Within DFT-r2SCAN, Ga2Al3B3O12 (space group #14) is found to have a B0 of 219 GPa.